Simulation summary

Si(111), with one H on each top Si atom, etch step (*Si)3Si(NH2) + H2O(g) → (*Si)2Si(NH2)(OH) + *SiH (H2O breaking the Si-Si back bond), 1.15 nm² cell | transition-state theory on HSE06-D3(BJ)//r2SCAN+rVV10 with a CCSD(T) cluster correction (remark: r2SCAN+rVV10 missed its lab check on barriers) | log base 10 of the number of barrier crossings per second per open site from the gas at 25 °C and 1 Torr: -30.1 | log base 10 of the number of barrier crossings per second per open site from the gas at 250 °C and 1 Torr: -16.5 | log base 10 of the number of barrier crossings per second per open site from the gas at 600 °C and 1 Torr: -9.2 | log₁₀ of the surface reaction rate constant k (s⁻¹) from the adsorbed state at 25 °C: -24.2 | log₁₀ of the surface reaction rate constant k (s⁻¹) from the adsorbed state at 250 °C: -9.3
(101)-oriented α-cristobalite SiO<sub>2</sub> with 4.9 single surface silanol groups per square nanometer, etch step (*O)SiF3 + CF2(g) → SiF3-CF2-*O (CF2 inserting into the Si-O back bond; once the site has reacted with 2 HF), 1.63 nm² slab model | transition-state theory on r2SCAN+rVV10 (remark: this method missed its lab check on barriers) | log base 10 of the number of barrier crossings per second per open site from the gas at 25 °C and 1 Torr: -6.6 | log base 10 of the number of barrier crossings per second per open site from the gas at 250 °C and 1 Torr: -3.8 | log base 10 of the number of barrier crossings per second per open site from the gas at 600 °C and 1 Torr: -2.1 | log₁₀ of the surface reaction rate constant k (s⁻¹) from the adsorbed state at 25 °C: -1.3 | log₁₀ of the surface reaction rate constant k (s⁻¹) from the adsorbed state at 250 °C: 3.9 | log₁₀ of the surface reaction rate constant k (s⁻¹) from the adsorbed state at 600 °C: 6.7
H/Si<sub>0.5</sub>Ge<sub>0.5</sub>(100)-(2×1) at a coverage of one H on each dimer atom, etch step (*Ge)Si(OH)3 + H2O(g) → *GeH + Si(OH)4(g) (H2O breaking the last Si-Ge back bond; once the site has reacted with 2 H2O), initial d(Si-O) = 1.63, 1.64, 1.64 Å and d(Si-Ge) = 2.39 Å at the reacting Si, 2.39 Å bond broken, cell area 1.22 nm² | transition-state theory on r2SCAN+rVV10 (remark: this method missed its lab check on barriers; one random arrangement of the alloy) | log base 10 of the number of barrier crossings per second per open site from the gas at 25 °C and 1 Torr: -10.9 | log base 10 of the number of barrier crossings per second per open site from the gas at 250 °C and 1 Torr: -5.6 | log base 10 of the number of barrier crossings per second per open site from the gas at 600 °C and 1 Torr: -2.7 | log₁₀ of the surface reaction rate constant k (s⁻¹) from the adsorbed state at 25 °C: -7.8 | log₁₀ of the surface reaction rate constant k (s⁻¹) from the adsorbed state at 250 °C: 0.5 | log₁₀ of the surface reaction rate constant k (s⁻¹) from the adsorbed state at 600 °C: 4.8
NH<sub>2</sub>/NH-terminated β-Si<sub>3</sub>N<sub>4</sub>(0001) (6.0 and 6.0 nm⁻², respectively), etch step (*N)2(*NH)Si(NH2) + H2O(g) → (*N)2Si(NH2)(OH)···*NH2 (H2O adding across the Si-N back bond (to *NH)), A = 1.50 nm² per surface cell | transition-state theory on RPBE//r2SCAN+rVV10 (remark: r2SCAN+rVV10 missed its lab check on barriers) | log10 of the rate in s⁻¹ at which a free site reacts over the barrier with the gas at 1 Torr, 25 °C: -35.1 | log10 of the rate in s⁻¹ at which a free site reacts over the barrier with the gas at 1 Torr, 250 °C: -19.3 | log10 of the rate in s⁻¹ at which a free site reacts over the barrier with the gas at 1 Torr, 600 °C: -10.8